Calculated properties

Calculations on Ga2B3NAs4 (space group R3m, No. 160) with PBEsol yield a formation energy per atom of 0.3 eV atom⁻¹.
With HSE06+D3(BJ), we obtain for AuI (gold(I) iodide) (space group Cmcm, No. 63) a formation energy per atom of -0.2 eV atom⁻¹. In the lab, AuI (P42/ncm) shows a formation enthalpy of 0 eV/atom (298 K).
Calculations on Rh2Al3 (space group P-3m1) with MACE-MPA-0 (machine-learned potential) yield a formation energy per atom of -0.9 eV atom⁻¹.
With rMS-RPBEl, we obtain for Ag2BiTlSe4 (space group C2/m) (remark: doubtful: it includes the strain energy of another functional's geometry) a formation energy per atom of -0.1 eV atom⁻¹.